First-principles data

We ran DD-PBE0 on HSE06 geometries on a pair made of antisite C on the Si sublattice and antisite C on the Si sublattice in 3C-SiC (3C structure, spin-1/2 center with net charge +1 and roughly Cs symmetry) and found that its net spin on all the C atoms is 0.94 electrons and its net spin on all the Si atoms is 0.07 electrons.